Q: What does DFT (PBE) give for a (100) film of SnBi (about 9 Å thick, with In for the outermost Sn)?
A: The mean nearest-neighbour distance is 3.156 angstrom, the thickness excluding van der Waals radii is 6.185 angstrom and the substituent–host NN distance in the slab is 3.189 angstrom.

Task: estimate the DFT (PBEsol) result for a thin film exposing the (110) face of elemental tantalum (~14 Å thick).
Answer: density of electronic states g(E) within roughly 0.2 eV on either side of the Fermi level 1.246 states/eV per atom

Task: estimate the HSE06+D3(BJ) result for the (100) surface of ordered AlP0.2As0.8 (space group Imm2) (t_film = 6.0 Å).
Answer: calculated min. direct gap 1.133 eV

Q: What does PBE0@PBE give for the (11-20) surface of GaAlN2 (space group P3m1) (6.3 Å film)?
A: The E_vac − E_VBM is 7.12 eV.

Task: estimate the MACE-MPA-0 (machine-learned potential) result for Ir3Pd (space group Pm-3m).
Answer: Voigt–Reuss–Hill shear modulus 156.3 GPa, polycrystalline Young's modulus (Hill) 404.6 GPa, highest Γ-point phonon frequency of the simulation cell 187.8 cm^-1, enthalpy of mixing ΔH_mix with respect to pure Fm-3m palladium and Fm-3m iridium 158.8 meV atom⁻¹, Hill-averaged Poisson ratio 0.294 and longitudinal wave speed cL in a polycrystal 5.238 km/s

Q: What does PET-OMAD-S (machine-learned potential) give for the (11-20) surface of InAlAsSb (space group P3m1) (6.5 Å film)?
A: The surface energy σ is 0.53 J/m^2.

Q: What does HSE06 hybrid DFT give for the (11-20) surface of wurtzite Si0.5Ge0.5 (space group P6_3mc) (7.8 Å thick hydrogen-passivated film)?
A: The E_vac − E_VBM is 5.20 eV.

Q: What does DFT (PBE) give for magnesium metagermanate (space group R32) (remark: doubtful)?
A: The hole eff. mass (directional harmonic avg.) is 2.503 m₀.

Task: estimate the r²SCAN+D3(BJ) result for a substitutional Bi impurity at the W site in NbWSe4 (space group P-6m2) (site fraction 1/4).
Answer: substitutional energy 3.98 eV

Q: What does DFT-LDA give for the (11-20) surface of Ca2Y2CAs2 (space group P-6m2) (t_film = 6.2 Å) (remark: doubtful: it includes the strain energy of another functional's geometry)?
A: The surface energy σ is 1.04 J/m^2.

Q: What does optB88-vdW give for the (010) surface of W5Mo (space group Cmmm) (t_film = 4.5 Å)?
A: The density of electronic states g(E) within roughly 0.2 eV on either side of the Fermi level is 1.018 states/eV per atom.

Q: What does DFT (PBE) give for a neutral interstitial C atom in monoclinic barium bismuth oxide (space group C2/m) (30-atom simulation cell, with respect to the elemental phases)?
A: The E_form is 0.98 eV.

Task: estimate the PBE0@PBE result for the (001) surface of ordered Ge0.5Si0.5O2 (space group P2_1/c) (t_film = 9.3 Å).
Answer: E_vac − E_VBM 8.93 eV

Task: estimate the SevenNet-0 (machine-learned potential) result for the (100) surface of Sr2ZrTiO6 (space group I4/m) (t_film = 11.1 Å).
Answer: surface energy σ 0.91 J/m^2

Task: estimate the r2SCAN meta-GGA result for Ni4Al2BiSb (space group Pm).
Answer: density of electronic states g(E) within roughly 0.4 eV on either side of the Fermi level 0.389 states/eV per atom

Task: estimate the MACE-MPA-0 (machine-learned potential) result for a neutral missing Se atom in La2SSe2 (space group P-6m2) (35-atom simulation cell, with respect to the elemental phases).
Answer: E_form 1.82 eV

Q: What does DFT (PBEsol) give for a free-standing 2D crystal of Bi5SbSe9?
A: The electron affinity χ is 5.07 eV.

Task: estimate the DFT-LDA result for Au5Sn (space group R32) (remark: doubtful).
Answer: density of electronic states g(E) within roughly 0.4 eV on either side of the Fermi level 0.263 states/eV per atom

Task: estimate the DFT (PBE) result for a neutral missing O atom (next to 2 Ge and 1 Sn) in SnGe2SiO8 (space group Cmm2) (24-atom simulation cell, with respect to the elemental phases).
Answer: E_form 3.96 eV

Q: What does HSE03 give for GeSb2S2Te2 (space group R3m)?
A: The calculated min. direct gap is 1.063 eV.

Measurements on ZnSe (F-43m) find an electron affinity of 4.09 eV (300 K).
Task: estimate the HSE06@PBE result for the (10-10) surface of wurtzite zinc monoselenide (space group P6_3mc) (t_film = 10.3 Å).
Answer: electron affinity χ 3.57 eV

Q: What does DFT (PBE) give for the (11-20) surface of Si3CGe2 (space group P3m1) (7.3 Å film)?
A: The density of electronic states g(E) within roughly 0.2 eV on either side of the Fermi level is 0.225 states/eV per atom.

Task: estimate the HSE06 hybrid DFT result for the (010) surface of orthorhombic caesium lead bromide (t_film = 9.1 Å).
Answer: calculated energy gap 4.11 eV

Q: What does DFT (PBEsol) give for YInZn2Si2N6 (space group P1) (remark: doubtful)?
A: The hole eff. mass (directional harmonic avg.) is 1.413 m₀.